We ran r²SCAN molecular dynamics on one impact of a neutral 15 eV He atom on clean (100)-oriented tungsten surface (0° off-normal, 0 K slab, initial line of flight 1.19 Å from W in the top layer and 1.11 Å from W at z = 1.5 Å, depth z positive into the slab from the outermost host atom) (remark: one trajectory, not a mean) and found that its depth of the projectile (at 45.8 fs) is -3.78 Å. We ran r²SCAN molecular dynamics on one impact of a neutral 14.3 eV Xe atom on clean (111)-oriented platinum surface (target at 0 K, bombarded at 45° to the normal, line of incidence 1.61 and 0.84 Å from two Pt atoms in the top surface plane, depth zero at the highest host atom, negative on the vacuum side) (remark: one trajectory, not a mean) and found that its depth of the projectile (at 1.3 fs) is -4.33 Å, its depth of the projectile (at 16.5 fs) is -3.84 Å, its depth of the projectile (at 30.6 fs) is -3.37 Å, its depth of the projectile (at 44.8 fs) is -2.91 Å, its depth of the projectile (at 59 fs) is -2.46 Å and its depth of the projectile (at 74 fs) is -2.04 Å.